DFT results

Compound, Case, Method, Remark, Result
SiHCl3 adsorbed on Si-terminated IrSi(011) (axes b < a < c) precovered with 5.1 F per nm², 1.57 nm² cell, optB88-vdW//rev-vdW-DF2, the same calculation in rev-vdW-DF2 missed its lab check on clean surfaces, ΔE_ads (negative for stable adsorption) -0.60 eV; weakening of adsorption relative to the clean surface (positive if weaker) -0.05 eV
gallium vacancy near the heterointerface of pseudomorphic Al0.25Ga0.75N grown on GaN(0001), "1.6 Å into the GaN from interface 2, the N face, (000-1), of GaN against Al0.25Ga0.75N, at a site bonded to 4 N", DFT-r2SCAN, one site in one model; one charge is only metastable; the defect moves or rebonds away from this site; a broken-symmetry spin state; the same calculation in HSE06 missed its lab check, +2/+1 CTL relative to the GaN VBM -0.07 eV
reaction of H3O⁺(aq) with the GeO2 model cluster Ge(OH)3-OGe(OH)3 that hydrolyzes the Ge–O bond, "2 further explicit waters, etchant at 1 mol/L, associative path", ωB97M-V/C-PCM//B3LYP-D4, "this method missed its lab check; probably too high, as the hydronium must stay beside the bond", "ΔGRC relative to isolated reactants (T = 25 °C) 24.8 kJ/mol; activation free energy from the separated reactants to the first transition state (Ge–O bond formation) at 25 °C 38.9 kJ/mol; G(first intermediate, adduct) − G(separated reactants) at 25 °C 37.0 kJ/mol; relative Gibbs energy of the adduct INT2 (25 °C, separated reactants as zero) 42.9 kJ/mol; product-complex free energy at 25 °C, referenced to the free reactants 34.1 kJ/mol"
"aqueous conversion of [Co(H2PO4)3(H2O)3]⁻ (octahedral, quartet, ligand bound by 3 phosphoryl O, protonated at phosphoryl O ×6) to [Co(H2PO4)3(H2O)2]⁻ (trigonal bipyramidal, quartet, ligand bound by 3 phosphoryl O, protonated at phosphoryl O ×6)", "balanced by liquid water; ligand, in any protonation state: phosphate", r2SCAN-D4/SMD//B3LYP-D4 with no outer waters, not checked against measurements, change in standard Gibbs free energy at 25 °C 17.5 kJ/mol